{"formula": "Y2AlGe3", "sg": "Pnma", "case": "(001) surface, ending in Ge over Ge and Y", "xc": "r²SCAN", "work function [eV]": 4.02}
{"formula": "strontium cobalt tungstate (Sr2CoWO6)", "sg": "P-1", "case": "(1 -1 0) face, terminated by half a layer of Co, with SrO2 beneath, from the bulk band edges", "xc": "r²SCAN+U", "electron affinity [eV]": 2.00}
{"formula": "DyCuGe", "sg": "P63mc", "case": "(0001) face, terminated by half a layer of Dy, with Cu beneath", "xc": "r²SCAN", "work function [eV]": 2.29}
{"formula": "Zn2TeSe", "sg": "P-4m2", "case": "Se on Zn's site", "xc": "r²SCAN+rVV10 with HSE06 band edges", "remark": "further charges may be stable", "transition level above valence band (+1/0) [eV]": 0.20, "transition level below conduction band (+1/0) [eV]": 1.79, "transition level above valence band (0/-2) [eV]": 1.38, "transition level below conduction band (0/-2) [eV]": 0.61}
{"formula": "Sr3Mg2Cu2As4", "sg": "P-3m1", "case": "Zn_Cu center, in the growth that favours it most", "xc": "r²SCAN with HSE06 band edges", "formation energy with Fermi level in mid gap [eV]": 0.57}
{"formula": "Ba2In5P5", "sg": "Pnma", "case": "Ge_P center, site 4c at 0.3 0.25 0.12, in the growth that favours it most", "xc": "r²SCAN+rVV10 with HSE06 band edges", "formation energy with Fermi level at valence band top (charge 0) [eV]": 0.37, "formation energy with Fermi level at valence band top (charge -1) [eV]": 0.40}
{"formula": "Ba5Pt2O9", "sg": "P321", "case": "V_Ba center, site 1a at 0 0 0, in the growth that favours it most", "xc": "r²SCAN with HSE06 band edges", "remark": "further charges may be stable", "formation energy with Fermi level at valence band top (charge -1) [eV]": 2.22, "formation energy with Fermi level at valence band top (charge -2) [eV]": 3.18}
{"formula": "ordered Mg0.5Cd0.5Te", "sg": "Cm", "case": "(1 1 -3) face, MgCdTe2-terminated, with MgCdTe2 beneath, from the bulk band edges", "xc": "HSE", "ionization energy [eV]": 6.06}
{"formula": "strontium indate (SrIn2O4)", "sg": "Pnma", "case": "Sr_In center, site 4c at 0.07 0.25 0.39", "xc": "HSE", "transition level above valence band (+3/+2) [eV]": 0.13, "transition level below conduction band (+3/+2) [eV]": 3.36, "transition level above valence band (+2/+1) [eV]": 0.28, "transition level below conduction band (+2/+1) [eV]": 3.21, "transition level above valence band (+1/0) [eV]": 0.74, "transition level below conduction band (+1/0) [eV]": 2.75}
{"formula": "Ba2Mn0.5Zn0.5ReO6", "sg": "Fm-3m", "case": "randomly substituted solid solution", "xc": "HSE", "computed band gap [eV]": 1.16}
{"formula": "RbY(SeO3)Cl2", "sg": "P-1", "case": "(0 0 1) face, Rb-terminated, with Cl, Cl, Se, O and O beneath, from the bulk band edges", "xc": "r²SCAN", "electron affinity [eV]": 1.69}
{"formula": "AlGeS", "sg": "R-3m", "xc": "r²SCAN+rVV10", "formation energy [eV per atom]": -0.66}
{"formula": "sinoite (disilicon dinitride oxide)", "case": "Mg_Si center", "xc": "r²SCAN with HSE06 band edges", "zero phonon line (electron capture at charge -1) [eV]": 4.09, "relaxation energy (electron capture at charge -1) [eV]": 1.03, "mean phonon energy (electron capture at charge -1) [meV]": 96, "lower bound on the Huang Rhys factor (electron capture at charge -1)": 10.8, "classical barrier to nonradiative capture (electron capture at charge -1) [eV]": 2.26, "emission peak if radiative (electron capture at charge -1) [eV]": 3.06}
{"formula": "Sr2ZnBiP", "sg": "P21/m", "case": "O_P center", "xc": "r²SCAN+rVV10 with HSE06 band edges", "unpaired electrons (charge +1)": 0.00, "unpaired electrons (charge 0)": 1, "unpaired electrons (charge -1)": 0.00}
{"formula": "chalcostibite-type copper antimony diselenide", "case": "N_Se center, site 4c at 0.12 0.25 0.32, in the growth that favours it most", "xc": "r²SCAN+rVV10 with HSE06 band edges", "formation energy with Fermi level in mid gap [eV]": 2.11}
{"formula": "Ca2ZnN2", "sg": "I4/mmm", "case": "Ca_Zn center", "xc": "HSE", "transition level above valence band (+1/0) [eV]": 0.11, "transition level below conduction band (+1/0) [eV]": 1.53}